The (011) face of Y$_{3}$SiS$_{2}$ (No. 71) (terminated by Y over Si) was studied in r2SCAN meta-GGA, where its electron work function equals 2.8 eV. N on O's site in hexagonal La2O3 (P-3m1) was studied in PBE0, where its metastable (+/0) level relative to the valence band maximum equals 2.13 eV. Calcium dissolved at low concentration in dhcp La was studied in r2SCAN meta-GGA (remark: it replaces La), where its dissolution energy from the elemental solute equals 0.19 eV, its E$_{sol}$ at the solubility limit equals 0.19 eV and its volume change equals 4.8 Å³ per solute atom. Within r2SCAN meta-GGA, a dilute Sc atom occupying a W lattice site (Sc$_\text{W}$) in orthorhombic W$_{2}$C (remark: with a chemical potential of 0.0 eV for the replaced atom) is found to have a dissolution energy from the elemental solute of -1.54 eV. Within r²SCAN+rVV10, a self-trapped electron in Hg2GeO4 (Fddd) (remark: no self-trapped carrier was found) is found to have an energy gain of the trapped state over the delocalized state of 0.00 eV. Within r2SCAN meta-GGA, In$_{3}$(PO$_{4}$)$_{2}$ (No. 220) is found to have a computed electronic band gap of 3.8 eV. The (011) face of intermetallic Zr$_{3}$Cr$_{2}$Ga$_{6}$ (No. 59) (terminated by a half-occupied layer of Cr over Ga) was studied in r2SCAN meta-GGA, where its local magnetic moment of the topmost Cr atoms equals 3.59 Bohr magnetons. InTeI (No. 14) was studied in HSE06 hybrid DFT, where its computed 1L band gap equals 2.81 eV.